Computed values

We ran MACE-MPA-0 (machine-learned potential) on Fe2Co in P-3m1 and found that its volume per atom is 11.7 Å3/atom.
We ran DFT-PBEsol on Au2InAlSSe3 in P1 and found that its electron effective mass m* is 0.28 m0.
We ran DFT-PBEsol on In3Al2P3As2 in R3m (-1.2% biaxial strain in the (0001) plane) and found that its volume per atom is 24.0 Å3/atom.
We ran HSE06+D3 on C8H10FNO in P-1, #2 and found that its computed minimum direct energy gap is 4.130 eV.
We ran DFT-r2SCAN on Al4CoNi2Rh in Amm2, #38 and found that its magnetic moment per atom is 0.13 μB per atom.
We ran PET-OMat-S (machine-learned potential) on Ga3IrZr2 in R-3m, #166 and found that its volume per atom is 17.1 Å3/atom.
When As2CSc4 in I4/mmm, #139 is calculated with HSEsol, the volume per atom is 18.1 Å3/atom.
When Pt3Se8Ta in C2/m, #12 is calculated with r2SCAN+D3(BJ), the formation energy is -0.50 eV per atom.
When A15 Cr3Rh (+1% biaxial strain in the (001) plane) is calculated with r2SCAN-L, the density of electronic states g(E) within roughly 0.2 eV on either side of the Fermi level is 1.680 states/eV per atom, the energy difference ΔE with respect to the unstrained lattice is 3.423 meV/atom and the average in-plane stress (tensile positive) is 4.473 GPa.
When Mn2Au5Si in Pbam is calculated with DFT-r2SCAN, the computed band gap is 0.00 eV.
When As2Ga5Sb3 in C2, #5 is calculated with HSEsol, the computed band gap is 0.79 eV.
We ran DFT-PBEsol on Al2As2Ga3Sb3 in I-4m2, #119 and found that its a-axis lattice constant is 4.217 Å, its c-axis lattice parameter is 29.64 Å, its mass density is 4.904 g/cm3 and its nearest-neighbor distance averaged over all atoms is 2.551 Å.
When Ni4Pd5 in Immm, #71 (+1% uniaxial strain along [100]) is calculated with DFT-r2SCAN, the distance from Pd to its farthest first-shell neighbor is 2.776 Å and the mean strain normal to the load axis is -0.365 %.
When Ga5LuNi in P4/mmm, #123 (+4.5% biaxial strain in the (001) plane) is calculated with DFT-r2SCAN, the density of electronic states g(E) within roughly 0.2 eV on either side of the Fermi level is 0.372 states/eV per atom, the energy difference ΔE with respect to the unstrained lattice is 33.45 meV/atom and the average in-plane stress (tensile positive) is 6.651 GPa.
When C8H12Cl4N4O2V2 in P-1, #2 (at 2 GPa) is calculated with r2SCAN+rVV10, the magnetic moment per atom is 0.06 μB per atom.
We ran DFT-HSE06 on Al3CNP2Si in Cm, #8 and found that its E − E(Pm order, 62% unlike pairs) is 166.7 meV/atom.
We ran DFT-HSE06 on Lu5N6Sc in C2/m, #12 and found that its computed minimum direct energy gap is 1.522 eV and its orientationally averaged effective hole mass (harmonic average) is 0.321 m0.
When AlGa2LuNi4 in R-3m, #166 (-1% biaxial strain in the (10-10) plane) is calculated with DFT-HSE06, the volume per atom is 13.8 Å3/atom.
We ran HSE06+D3 on C6H6INO in P2_1, #4 (at 0.5 GPa) and found that its computed band gap is 4.35 eV.
When GeSSe3Sn in P3m1, #156 (+2.4% biaxial strain in the (0001) plane) is calculated with BEEF-vdW (remark: doubtful: the gap is so narrow that the bands may be crossed or inverted), the computed band gap is 0.13 eV.
We ran DFT (LDA) on AuGa3Sc2 in P3m1, #156 and found that its density of electronic states g(E) within roughly 0.2 eV on either side of the Fermi level is 0.284 states/eV per atom.
We ran PET-OMat-S (machine-learned potential) on As2BrCa4H in R-3m, #166 (R-3m order with 20% unlike pairs) and found that its volume per atom is 26.9 Å3/atom.
When stannite Cu2SiTe4Zn (-3% uniaxial strain along [110]) is calculated with DFT-r2SCAN, the volume per atom is 26.2 Å3/atom.
We ran DFT-r2SCAN on Ru8Si in I4/mmm (+1.2% uniaxial strain along [110]) and found that its volume per atom is 13.5 Å3/atom.
We ran MACE-MPA-0 (machine-learned potential) on UAuCu4 in F-43m and found that its volume per atom is 15.2 Å3/atom.
When cubic NNb (at 1.5 GPa) is calculated with WC (remark: doubtful), the density of electronic states g(E) within roughly 0.2 eV on either side of the Fermi level is 0.450 states/eV per atom.
When In2IrMg4Pt in P-6m2, #187 is calculated with DFT-r2SCAN, the a-axis lattice constant is 4.621 Å, the c-axis lattice parameter is 8.399 Å, the mass density is 7.634 g/cm3 and the nearest-neighbor distance averaged over all atoms is 2.708 Å.
We ran r2SCAN-L on Ru3V5 in P4/mmm, #123 and found that its density of electronic states g(E) within roughly 0.2 eV on either side of the Fermi level is 1.122 states/eV per atom.
When Ag2Cs2NiPdSe4 in Pmm2, #25 is calculated with DFT-PBEsol (remark: without LO-TO splitting), the highest optical phonon frequency at Γ is 278 cm⁻¹.
When Cu2LaNaSb2 in P-3m1, #164 is calculated with DFT-r2SCAN, the density of electronic states g(E) within roughly 0.2 eV on either side of the Fermi level is 0.112 states/eV per atom.
We ran sX-LDA on F6In2MoNa in Fm-3m, #225 and found that its largest atomic spin magnetic moment is 2.678 μB.
We ran DFT-HSE06 on HgS3TeZn3 in R3m, #160 (-1.6% biaxial strain in the (0001) plane) and found that its computed band gap is 0.00 eV.